Crystal	Space group	System	Theory	Softest optical mode frequency at q = 0 (negative if unstable) [1/cm]
MgTaNi$_2$ intermetallic	P4/mmm, no. 123	-	SevenNet-l3i5 (machine-learned potential)	128.7
InAl5As3P3	P3m1	-2% biaxial strain in the (0001) plane	r2SCAN	39.27
W$_2$CuPt intermetallic	P4/mmm, no. 123	-	HSE06	105.6
Ag$_3$In$_2$ intermetallic	P$\bar{3}$m1, no. 164	-	MACE-MPA-0 (machine-learned potential)	46.12